Calculated properties

transition-state theory on r²SCAN+rVV10 run on fluorosilicate glass (SiOF) with 7 atomic percent fluorine (model composition Si36F8O68), reaction Si-F + HBr → Si-Br + HF of one molecule with one Si-F bond, at one typical bond of length 1.58 Å, where the Si under attack is bound to F at 1.58 Å and three O at 1.60, 1.62 and 1.62 Å, and the departing F to 1 Si (remark: not checked against measurements; the glass is a bond-switching model; no tunnelling or back reaction) finished: log10(A/s⁻¹) at 900 °C (ZPE term included in A) = 11.4
DFT (r2SCAN) run on tungsten carbide WC in P-6m2, hexagonal, unsupported 1.28-nm-thick nanosheet with (0001) faces, made, 9 atomic layers, W-terminated on both sides, T = 300 K, transport along [11-20] (remark: not checked against measurements) finished: conductance per unit width in the ballistic limit (Fermi energy shifted by -0.2 eV) = 7.37 G₀/nm, conductance per unit width in the ballistic limit (Fermi energy shifted by -0.1 eV) = 7.08 G₀/nm, conductance per unit width in the ballistic limit (Fermi energy shifted by +0.1 eV) = 5.79 G₀/nm, conductance per unit width in the ballistic limit (Fermi energy shifted by +0.2 eV) = 5.27 G₀/nm